Computed values

Compound; Symmetry; System; Theory; Remark; Result
RuSi; Pm-3m; Li migration by the vacancy mechanism, on Ru's site, paired with a vacancy of Ru; r2SCAN meta-GGA; "not checked against measurements; an upper bound; sensitive to the numerical settings; activation energies built on it missed their lab check"; "migration energy for three-dimensional diffusion 3.99 eV; E_saddle,max (solute hops) − E_min (solute–vacancy pair) 1.76 eV"
NiAl; Pm-3m; Y migration by the vacancy mechanism, starting from Y on Ni's site and a vacancy of Ni, whose lowest pair has Y moved to Al's site; optB86b-vdW on r2SCAN geometries; "not checked against measurements; an upper bound; activation energies built on it missed their lab check"; "migration energy for three-dimensional diffusion 2.49 eV; E_saddle,max (solute hops) − E_min (solute–vacancy pair) 0.67 eV"
Nb4N3; I4/mmm; migration of the zinc interstitial; r2SCAN meta-GGA; "not checked against measurements; a lower path may be missing"; "migration barrier within the (001) plane 3.52 eV; upper bound on the 3D migration barrier 4.45 eV; transition-state solution energy of Zn, highest saddle, vs. elemental bulk Zn 7.27 eV"
hafnium diboride; P6/mmm; vacancy-mediated migration of aluminum, Hf-site substitutional–vacancy pair, vacancy also on the Hf site; optB86b-vdW on r2SCAN geometries; "not checked against measurements; an upper bound; a lower path may be missing; activation energies built on it missed their lab check"; "migration barrier within the (001) plane 5.32 eV; upper bound on the 3D migration barrier 8.84 eV; E_saddle,max (solute hops) − E_min (solute–vacancy pair) 1.03 eV"
tungsten carbide; P-6m2; migration of the osmium interstitial; RPBE on r2SCAN geometries; not checked against measurements; "migration barrier within the (001) plane 0.81 eV; upper bound on the 3D migration barrier 3.61 eV; transition-state solution energy of Os, highest saddle, vs. elemental bulk Os 12.38 eV"
tungsten semicarbide; P-31m; vacancy-mediated migration of niobium, W-site substitutional–vacancy pair, vacancy also on the W site; optB86b-vdW on r2SCAN geometries; "not checked against measurements; activation energies built on it missed their lab check"; "migration energy for three-dimensional diffusion 3.03 eV; E_saddle,max (solute hops) − E_min (solute–vacancy pair) 2.96 eV"
interstitial F atom diffusing along the (011) twin boundary of C54-structure TiSi2; -; taking a as the shortest and c as the longest cell axis; RPBE; not checked against measurements; "diffusion barrier along [100] 1.22 eV; diffusion barrier along [01-1] 1.10 eV"
diffusion of the pair of substitutional Si and a vacancy on Ta sites in bulk WC-type TaN; -; -; r2SCAN meta-GGA; "not checked against measurements; not relaxed in its magnetic state"; migration energy barrier 3.78 eV
Ru2Al3; I4/mmm; vacancy-mediated migration of iridium, Al-site substitutional–vacancy pair, vacancy also on the Al site; PBEsol on r2SCAN geometries; "not checked against measurements; an upper bound; activation energies built on it missed their lab check"; "migration barrier within the (001) plane 1.41 eV; upper bound on the 3D migration barrier 3.01 eV; E_saddle,max (solute hops) − E_min (solute–vacancy pair) 0.76 eV"
Ta4N3; I4/mmm; Ga migration by the interstitial mechanism, vacancy-ordered rock-salt structure; optB86b-vdW on r2SCAN geometries; "not checked against measurements; a lower path may be missing"; "migration barrier within the (001) plane 4.47 eV; upper bound on the 3D migration barrier 5.08 eV; transition-state solution energy of Ga, highest saddle, vs. elemental bulk Ga 8.81 eV"
tungsten disilicide; I4/mmm; migration of the iridium interstitial; RPBE on r2SCAN geometries; not checked against measurements; "migration barrier within the (001) plane 3.43 eV; upper bound on the 3D migration barrier 3.78 eV"
boron nitride; F-43m; migration of the antimony interstitial, path: the lowest for long-range travel, charge -1; r2SCAN meta-GGA; not checked against measurements; Em 5.69 eV
platinum dialuminide; Fm-3m; vacancy-mediated migration of copper, Al-site substitutional–vacancy pair, vacancy also on the Al site; r2SCAN meta-GGA; "not checked against measurements; activation energies built on it missed their lab check"; "migration energy for three-dimensional diffusion 0.94 eV; E_saddle,max (solute hops) − E_min (solute–vacancy pair) 0.68 eV"
diffusion of the interstitial B along the Σ11 (113)[1-10] symmetric tilt grain boundary in L12 Al3Sc; -; -; RPBE; not checked against measurements; "diffusion barrier along [1-10] 1.47 eV; diffusion barrier along [33-2] 2.17 eV; migration barrier along the easiest direction, referenced to bulk -0.10 eV; migration barrier in the easiest direction minus the bulk's, plus the segregation energy -1.39 eV"
diffusion of the interstitial F in bulk C11b MoSi2; -; -; RPBE; not checked against measurements; migration energy barrier 0.29 eV
zirconium disilicide; Cmcm; vacancy-mediated migration of titanium, on Zr's site, paired with a Zr vacancy, axes c < a < b; optB86b-vdW on r2SCAN geometries; "not checked against measurements; activation energies built on it missed their lab check"; "migration barrier within the (010) plane 4.98 eV; upper bound on the 3D migration barrier 5.84 eV; E_saddle,max (solute hops) − E_min (solute–vacancy pair) 4.98 eV"